First-principles data

Ni2PrB2C (I4/mmm) was studied in DFT (r2SCAN), where its K0 equals 180 GPa.
Within DFT (r2SCAN), a (211) slab of NiDyB4 (Pbam) (spin polarisation off) is found to have a surface energy per unit area of 1.9 J/m^2.
Within Boltzmann equation in r2SCAN, Sn2ZrO6 (Cmmm) (temperature: 300) is found to have an average κL at room temperature (BTE, r2SCAN) of 27.10 W m-1 K-1, a r2SCAN phonon thermal conductivity κph in the direction of poorest heat conduction at room temperature of 22.0 W m-1 K-1, a r2SCAN Boltzmann-transport lattice thermal conductivity anisotropy (highest/lowest direction) at room temperature of 1.69 and a mean relative phonon linewidth at room temperature (BTE, r2SCAN) of 1.10 %.
Within hybrid DFT (HSE06), gallium orthovanadate (Pa-3) is found to have a theoretical minimum vertical gap between the valence and conduction bands of 5.35 eV.
mercury titanate (R3c) was studied in DFT (r2SCAN), where its cell volume per atom equals 12 Å³ per atom.
ZnHgS2 (I-42d) (bands: hse06, direction: fastest, kelvin: 300, field: 100, length: 50) was studied in ensemble Monte Carlo (on r2SCAN's valleys corrected by HSE06), where its electron peak velocity v_peak equals 1.87 10⁷ cm/s, its field E at which electron vd reaches 90% of v_max equals 37 kV/cm, its electric field at peak electron drift velocity equals 49 kV/cm, its drop in electron drift velocity from its peak to its value at twice the peak field equals 32 %, its electron drift velocity under an applied field of 100 kV/cm equals 1.25 10⁷ cm/s and its average energy per electron in an electric field of 100 kV/cm equals 1.035 eV.
Ti4N4IBr3 (P4mm) was studied in DFT (r2SCAN), where its G equals 19 GPa and its Young modulus equals 46 GPa.
Measurements on SiO2 (amorphous) find a density of 2.27 g/cm³ (300 K). Measurements on SiO2 (phase not stated) find a cohesive energy of 6.43 eV per atom (heats of formation). Within DFT (r2SCAN), silicon(IV) oxide (C2/m) is found to have a density of 1.76 g/cm^3, an E_compound − E_competing phases of 21 meV per atom and a cohesive energy of 6.45 eV/atom.
Within Boltzmann transport at a constant relaxation time (r2SCAN's bands fitted to HSE06's, with spin-orbit coupling), pyrite-type osmium ditelluride (temperature: 600, bands: hse06, doping: 21) is found to have a power factor S²σ at optimal electron doping at 600 K for a relaxation time of 10 fs of 4.8 μW/(cm K²), a best-axis power factor S²σ at optimal electron doping at 600 K for a relaxation time of 10 fs of 4.8 μW/(cm K²), a ratio of the maximum n-type power factor along the best axis to the worst-axis power factor at the same carrier concentration and 600 K of 1.0, a p-type Seebeck coefficient S (CRTA, p = 10²¹ cm⁻³, T = 600 K) of 192 μV/K, an inertial (conductivity) effective mass at 10²¹ holes/cm³ and 600 K of 3.23 m0 and a Nv*K* at 600 K for a hole density of 10²¹ cm⁻³ of 1.6.
Within a photodiode's simulation (drift-diffusion, with HSE06's gap and AMSET on r2SCAN's bands), KSbS2 (C2/c) (wavelength: 355, thickness: 2000, diameter: 80, bias: 5, gap: HSE06, bands: semilocal) is found to have a photodiode cut-off frequency of 1.33 GHz, a quantum efficiency at a wavelength of 355 nm of 100 %, a η × f_3dB of 1.33 GHz and a saturation current density J_sat of 120.4 A/cm².
Ru2LaSrO6 (Pmn2_1) was studied in DFT (r2SCAN), where its density equals 7.08 g/cm^3, its E_compound − E_competing phases equals 16 meV per atom, its cohesive energy equals 5.76 eV/atom and its D(EF) equals 0.34 per eV per atom.
Within DFT (r2SCAN), Rb2Ga2O(AsO4)2 (P-1) is found to have a formation energy from the elements of -1.8 eV/atom.
AlGa2InMg4Sr2N8 (P2/m) was studied in DFT (r2SCAN), where its formation energy from the elements equals -0.9 eV/atom.
Bi2SeS2 (R3m) was studied in DFT (r2SCAN), where its G equals 15 GPa and its Young modulus equals 37 GPa.
Bi3NaS5 (C2/m) was studied in r2SCAN+rVV10, where its density equals 5.74 g/cm^3, its E_compound − E_competing phases equals 26 meV per atom and its cohesive energy equals 3.31 eV/atom.
GaZnCo4FeSc (I4_1md) was studied in DFT (PBEsol), where its cell volume per atom equals 12 Å³ per atom.
Within isotropic Eliashberg theory in r2SCAN, AlGaAg (P3m1) (spin-orbit: if heavy) is found to have a Tc (isotropic Migdal–Eliashberg) of 1.0 K.
Within r2SCAN+rVV10, Hf2OS3 (Pnma) is found to have a theoretical minimum vertical gap between the valence and conduction bands of 1.58 eV.
Within DFT (r2SCAN), OsZrSb (F-43m) is found to have a formation energy from the elements of -0.5 eV/atom.
Al2Fe5Mo (R-3m) was studied in revTPSS, where its cell volume per atom equals 12 Å³ per atom.
A (10-11) slab of TaScN2 (P6_3/mmc) was studied in DFT (r2SCAN), where its surface energy per unit area equals 2.6 J/m^2.
NbRbS2 (P6_3/mmc) was studied in r2SCAN+rVV10, where its hole effective mass in the heaviest direction equals 0.60 m0, its energy separation between the highest and second-highest valence bands at the VBM k-point equals 0.76 eV, its closest approach in energy of the top valence band to the next lower band around the VBM equals 0.54 eV and its magnitude of the exchange splitting of the valence band edge equals 0.00 eV.
Within DFT (r2SCAN), chalcopyrite-type CuPN2 is found to have a theoretical energy band gap of 2.1 eV.
Within DFT (r2SCAN), K3TaNb2B6O18 (Pmn21) is found to have a net magnetization of 0.0 μB per atom.
Within r2SCANh, Mo2CaO7 (P2_1) (remark: without LO-TO splitting) is found to have a top zone-centre optical mode of 1028 cm⁻¹.
Within DFT (r2SCAN), Al6IrCo (P-6m2) is found to have a K0 of 152 GPa.
Within PBEsol+U, MnTi2O6 (P42/mnm) (remark: without LO-TO splitting) is found to have a top zone-centre optical mode of 784 cm⁻¹.
Within HSE06+D3, thionyl difluoride (Pca2_1) is found to have a theoretical minimum vertical gap between the valence and conduction bands of 7.33 eV, a density of 2.05 g/cm^3 and an E_compound − E_competing phases of 5 meV per atom.
Experiment gives FeBO3 (R-3c) a refractive index of 2.1 (calcite type, single crystal, at 525 nm). Within HSE06, on the structure from r2SCAN+U, of the electrons alone, at long wavelengths, calcite-type FeBO3 (R-3c) is found to have a refractive index anisotropy (Δn) of 0.069 and a refractive index of 2.103.
Within DFT (r2SCAN), ZnCdGe2AsP3 (P1) is found to have a K0 of 75 GPa.
The (001) surface of W7N (I4/m) was studied in DFT (r2SCAN), where its work function Φ equals 4.3 eV.
anatase titanium(IV) oxide was studied in PBEsol, with HSE06's band energies, where its τm (holes) equals 21 fs, its μh along c (tetragonal, trigonal or hexagonal) equals 31 cm²/Vs, its μp along the axis of maximum hole mobility, from full matrix elements equals 31 cm²/Vs, its absolute value of the Seebeck coefficient S at p = 10¹⁸ cm⁻³ (p-type, same model) equals 610 μV/K, its density of states effective mass m*d of holes from HSE06 bands equals 4.03 m0 and its in-plane (basal) mobility of electrons in a uniaxial crystal equals 240 cm²/Vs.